DFT results

compound; method; remark; standard deviation over sites of the filled Kohn-Sham defect level (charge -1, as a hydroxyl beside two trapped electrons) [eV]
H interstitial in low-density amorphous InGaZnO4 (4.75 g/cm³); DFT (r2SCAN); "a learned potential made the glass; not checked against measurements; leaves out levels buried in the valence band; some of its traps are shallow in r2SCAN, and may ionise in a larger cell"; 0.33